Computed values

Compound; Case; Theory; Remark; Result
gas-phase reaction SiCl(CH3)3 + Si(OH)3(Si(OH)3) → Si(CH3)3(Si(OH)3) + SiCl(OH)3; "second reactant: a molecular model of an oxygen vacancy, which is an Si-Si bond; surface modeled: silica"; PBE0-D3(BJ)//ωB97X-D3(BJ); "not checked against measurements; another of the model's groups binds in the highest saddle, which may lie too low"; ΔH‡ (298 K, singlet path, vs. separated reactants) 195.0 kJ/mol
gas-phase reaction RuCpEt(CO)2 + NH3 → RuCp(NH2)(CO)2 + C2H6; -; PBE0-D3(BJ); "not checked against measurements; the barrier from the reactants' complex may be much higher"; "enthalpy of activation at 298 K (one step, relative to separated reactants) 228.2 kJ/mol; entropy change from separated reactants to the transition state of one step (298 K, 1 bar) -142 J/(mol K)"